First-principles data

We ran DFT-r2SCAN on an additional Cl atom in a-Ru$_{37}$Ta$_{37}$N$_{26}$ (in one cell, at the highest saddle of the easiest endless path, with nearby atoms Ru 2.23, Ru 2.26, Ta 2.37, Ta 2.40, Ru 2.48, Ta 2.90 Å away) (remark: a learned potential made the glass; no mode is imaginary here, as the unstable one also moves the host) and found that its vibrational frequency of Cl in the fixed host (lowest of three modes) is 264 cm⁻¹, its vibrational frequency of Cl in the fixed host (middle of three modes) is 311 cm⁻¹ and its vibrational frequency of Cl in the fixed host (highest of three modes) is 403 cm⁻¹. When atomic Cl on the Si-terminated IrSi(011) surface (axes b < a < c, 1.3 Cl atoms/nm², most stable site) is calculated with rev-vdW-DF2, the vibrational frequency of Cl in the fixed host (lowest of three modes) is 72 cm⁻¹, the vibrational frequency of Cl in the fixed host (middle of three modes) is 86 cm⁻¹ and the vibrational frequency of Cl in the fixed host (highest of three modes) is 328 cm⁻¹. When Cl_ad on Mo$_{3}$Si(110) (Si termination) (1.5 Cl/nm², most stable site) is calculated with rev-vdW-DF2, the vibrational frequency of Cl in the fixed host (lowest of three modes) is 87 cm⁻¹, the vibrational frequency of Cl in the fixed host (middle of three modes) is 102 cm⁻¹ and the vibrational frequency of Cl in the fixed host (highest of three modes) is 235 cm⁻¹.